Simulation summary

HSE06 predicts that La on Hf's site next to W on Hf's site in monoclinic HfO2 [P21/c] has a M_tot (q = +2) of 1 Bohr magnetons, a M_tot (q = +1) of 0 Bohr magnetons, a M_tot (q = 0) of 1 Bohr magnetons, a M_tot (q = -1) of 2 Bohr magnetons and a M_tot (q = -2) of 3 Bohr magnetons.